Bi1 Cs2 F6 [P3̄m1, trigonal] by mBEEF (remark: doubtful: the average over energy may be far from the value at the Fermi level itself, and can even change the other way) -> density of states within about 0.4 eV of the Fermi energy 0.307 states/eV per atom
Hf3 Nb1 Ru2 Zn2 [I4mm, tetragonal] by r2SCAN+SOC -> density of states within about 0.4 eV of the Fermi energy 0.635 states/eV per atom, ΔH_mix relative to Hf₂RuZn (P4/mmm) and Nb₂RuZn (P4/mmm) 22.77 meV/atom
Cd1 Cr1 Sn1 [P4/nmm, tetragonal] by TASK -> density of states within about 0.4 eV of the Fermi energy 0.410 states/eV per atom, highest spin moment of any atom 4.060 Bohr magnetons
HfNi2B2 [Fmmm] by HSE06 -> density of states within about 0.4 eV of the Fermi energy 0.349 states/eV per atom
Au1 Pb1 Zr1 [P6̄m2, hexagonal], in the ZrAuGa lattice by rev-vdW-DF2 -> density of states within about 0.4 eV of the Fermi energy 0.543 states/eV per atom
Pd5 Sn7 [I4mm, tetragonal] by optB88-vdW -> density of states within about 0.4 eV of the Fermi energy 0.393 states/eV per atom
Ge1 Si4 Sn1 [P3m1, trigonal] by r2SCAN -> density of states within about 0.4 eV of the Fermi energy 0.066 states/eV per atom, G_Hill 51.42 GPa, Hill-averaged Young's modulus 126.5 GPa, elastic modulus C11 149.0 GPa, elastic modulus C12 47.34 GPa, elastic modulus C13 34.66 GPa
ordered YCo₂Si₀.₅Ge₀.₅As [Amm2, orthorhombic] by HSE06 -> density of states within about 0.4 eV of the Fermi energy 0.318 states/eV per atom, spin polarization around the Fermi energy -8.10 %, highest spin moment of any atom 1.078 Bohr magnetons, ΔH_mix relative to YCo₂SiAs (I4mm) and YCo₂GeAs (I4mm) 23.95 meV/atom
Cu4 Ir1 Ni1 [P4/mmm, tetragonal] by AM05 -> density of states within about 0.4 eV of the Fermi energy 0.842 states/eV per atom
Hf5 S6 Ti1 [P6̄2m, hexagonal], (0001) biaxial strain, ε = +1% by r2SCAN+SOC -> density of states within about 0.4 eV of the Fermi energy 0.133 states/eV per atom, E_strained − E_unstrained 2.904 meV/atom, mean in-plane normal stress in the tension-positive convention 2.751 GPa
ordered HfS₀.₂₅Se₁.₂₅Te₀.₅ [Pm, monoclinic] by MS-B86bl -> density of states within about 0.4 eV of the Fermi energy 0.318 states/eV per atom
ordered Ti₂CoAl₁.₅Ga₁.₅ [I4/mmm, tetragonal] by r2SCAN+rVV10 -> density of states within about 0.4 eV of the Fermi energy 0.618 states/eV per atom, spin polarization around the Fermi energy -4.27 %, highest spin moment of any atom 0.690 Bohr magnetons, ΔH_mix relative to Ti₂CoAl₃ (P4/mmm) and Ti₂CoGa₃ (P4/mmm) -6.199 meV/atom